Simulation summary

1. monoclinic Mg3Nb2O8 (space group C2/m): DFT-PBEsol (remark: without LO-TO splitting) top zone-centre optical mode 841 cm^-1
2. epsilon-Cu3Sn (space group Pmmn), -0.8% biaxial strain in the (001) plane: DFT (r2SCAN) (remark: without LO-TO splitting) top zone-centre optical mode 226 cm^-1
3. SnCdSe2 (space group P-4m2): hybrid DFT (HSE06) (remark: without LO-TO splitting) top zone-centre optical mode 180 cm^-1
4. L12 CrPt3 (space group Pm-3m), -1.5% biaxial strain in the (001) plane: DFT (r2SCAN) (remark: without LO-TO splitting) top zone-centre optical mode 221 cm^-1